Calculated properties

| Formula | Symmetry | Case | Method | Remark | Result |
|---|---|---|---|---|---|
| Ti2MnPt2CuMg2 | No. 115 | - | r²SCAN | - | average volume per atom 15 A^3/atom |
| ScOBr | C2/m | - | LDA | doubtful | harmonic average of the effective mass of holes over crystal directions 1.240 m_e |
| ScCu2Ga4 | I4/mmm | at 8 GPa | GGA-PBEsol | - | DOS within ~0.2 eV of EF 0.419 states/eV per atom |
| Si3Ge2Sn | No. 119 | - | SevenNet-0 (machine-learned potential) | - | lowest Γ-point phonon frequency excluding acoustic modes (imaginary reported as negative) 66.54 cm-1 |
| ReRu4Co3 | No. 35 | at 1.5 GPa | PBEsol+DMFT | - | max. long-lived d moment (PM state) 0.361 Bohr magnetons; max. instantaneous d moment 1.554 Bohr magnetons; quasiparticle mass renormalisation 1.412 |
| Rh5Fe | No. 123 | at 15 GPa | r2SCAN+SOC | not the ground state | DOS within ~0.2 eV of EF 1.125 states/eV per atom; maximum local spin moment 2.896 Bohr magnetons; maximum absolute local orbital moment 0.051 Bohr magnetons |
| GeSnO2Cl2 | No. 99 | - | LDA | - | heat of formation -1.3 eV/atom |
| W3S2Se2Te2 | No. 156 | -3% biaxial strain in the (0001) plane, other dimensions held | HSE12s | - | theoretical E_gap 0.2 eV |
| C23H25NO4 | No. 2 | at 2 GPa | SCC-DFTB+LJ (tight binding) | - | theoretical E_gap 2.2 eV |
| Ir3Pd5 | No. 15 | - | r²SCAN | - | d_min(Pd–any atom) 2.690 angstrom |
| YRu2NiGa4 | No. 166 | on the lattice of YCo2NiGa4 | GGA-PBEsol | - | K0 175 GPa |
| Ti6NiAl | No. 200 | - | r2SCAN+rVV10 | - | average volume per atom 16 A^3/atom |
| V2PdCu | P4/mmm | +1.5% shear strain between [001] and [110] | r²SCAN | - | DOS within ~0.2 eV of EF 0.873 states/eV per atom; avg. Fermi velocity vF 3.247 10⁵ m/s; strain energy Es 1.089 meV atom⁻¹; τ 1.766 GPa |
| Ba3SrZn3F14 | No. 157 | - | HSE12s | - | theoretical E_gap 8.1 eV |
| SrCaTeO5 | No. 1 | - | LMBJ | doubtful | harmonic average of the effective mass of holes over crystal directions 4.610 m_e |
| Cs2CdAsH | No. 11 | - | PET-OMat-S (machine-learned potential) | - | average volume per atom 36 A^3/atom |
| Na2Se5 | C2/m | - | GW (G0W0 from HSE06) | - | theoretical minimum vertical band gap 1.938 eV; median optical transition energy 3.821 eV |
| Cs6GaBAs4 | No. 5 | - | r²SCAN | - | average volume per atom 43 A^3/atom |
| Ti5TaCo6 | No. 65 | - | GGA-PBEsol | - | DOS within ~0.4 eV of EF 1.212 states/eV per atom; near-EF spin polarization 7.03 %; maximum local spin moment 0.719 Bohr magnetons |
| AuHg5 | No. 11 | - | r²SCAN | - | mean bond length between the Hg site and its 12 nearest neighbours 3.349 angstrom |
| C5H3Cl2HgI2As | No. 15 | - | r2SCAN+D3(BJ) | - | density 3.635 g/cc; mean nearest-neighbor separation 1.607 angstrom; unit cell dimension a 29.37 angstrom; b 4.317 angstrom; c lattice constant 20.17 angstrom; ∠(a, c) of the conventional cell 108.6 degrees |
| RuPt2NiAl4 | Cmmm | - | r²SCAN | - | average volume per atom 13 A^3/atom |
| CdAl2O4 | P-42m | - | GGA-PBEsol | - | lowest Γ-point phonon frequency excluding acoustic modes (imaginary reported as negative) 112.5 cm-1; average electronic part of the relative permittivity 3.307; n∞ (orientational average) 1.819; signed birefringence (nε − nω) 0.042 |
| Cu2PbGeS2Se2 | C2 | - | MACE-MPA-0 (machine-learned potential) | without LO-TO splitting | maximum zone-center phonon frequency (no LO-TO splitting) 329 cm-1 |